| compound | symmetry | system | method | remark | surface energy [J/m²] |
|---|---|---|---|---|---|
| CaAsP2(010) surface | P-1, triclinic | - | r2SCAN | - | 0.46 |
| Hf3Se4(10-10) surface | P63/m, hexagonal | - | r2SCAN | - | 0.71 |
| Co5Al4Si(001) surface | P4/mmm, tetragonal | - | r2SCAN | - | 2.56 |
| Ga2GeTe(102) surface | I-42d, tetragonal | - | r2SCAN | - | 0.63 |
| Ca2As(101) surface | I4/mmm, tetragonal | - | r2SCAN | - | 0.63 |
| Sc3RhAl3Si2(11-20) surface | P-62m, hexagonal | - | r2SCAN | - | 1.57 |
| Mn4Fe2Ga3(11-20) surface | P-3m1, trigonal | - | r2SCAN | - | 1.46 |
| α-BaTi(PO4)2(11-2) surface | - | - | r2SCAN | - | 0.63 |
| triclinic Mn4Al11(10-1) surface | - | - | r2SCAN | - | 1.41 |
| Ba2SnS4 | P21/c | (110) surface | r2SCAN | - | 0.29 |
| GeTe2 | I-42d | (001) surface | r2SCAN+rVV10 | - | 0.38 |
| MnIr2(130) surface | Cmcm, orthorhombic | - | r2SCAN | - | 2.31 |
| Zr3Ir(321) surface | I-42m, tetragonal | - | r2SCAN | - | 1.84 |
| CaHgZn2Te4(001) surface | I-42m, tetragonal | - | r2SCAN+rVV10 | - | 0.37 |
| Cu2Cr3TiS8(02-21) surface | R-3m, rhombohedral | - | r2SCAN | - | 0.83 |
| FeCo4 | I4/m | (100) surface | r2SCAN | - | 2.76 |
| CdSe | Fm-3m | (311) surface | r2SCAN | - | 0.38 |
| Tl3S2(20-1) surface | Pm, monoclinic | - | r2SCAN+rVV10 | - | 0.33 |
| Sr3IrN3(21-30) surface | P63/m, hexagonal | - | r2SCAN | - | 0.67 |
| Mn3(AsO4)2(011) surface | P21/c, monoclinic | - | r2SCAN+U | - | 0.51 |
| Sb6O13(001) surface | Cm, monoclinic | - | r2SCAN+rVV10 | may be polar | 1.12 |
| CdAsP(111) surface | C2, monoclinic | - | r2SCAN+rVV10 | may be polar | 0.72 |
| ordered Ga0.75Al0.25Sb(331) surface | P-43m, cubic | - | r2SCAN+rVV10 | may be polar | 0.85 |
| Nd2Mn3Cu9As7(21-30) surface | P-6, hexagonal | - | r2SCAN | - | 0.97 |
| SiB3(110) surface | Imma, orthorhombic | - | r2SCAN | - | 2.04 |
| CaC2O2N2(01-12) surface | R3c, rhombohedral | - | r2SCAN | - | 0.56 |
| TiNiPt6 | P4/mmm | (111) surface | r2SCAN | - | 2.17 |
| NaBaBS3(010) surface | P21/c, monoclinic | - | r2SCAN+rVV10 | - | 0.48 |
| Rb2NaInF6 | Fm-3m | (111) surface | r2SCAN | - | 0.48 |
| antiperovskite Fe3NiN(210) surface | - | - | r2SCAN | - | 1.86 |
| PbI2Cl2(110) surface | C2/c, monoclinic | - | r2SCAN+rVV10 | perhaps lowered by a distortion | 0.14 |
| Sr3Ga2O6(01-12) surface | R-3, rhombohedral | - | r2SCAN | - | 1.06 |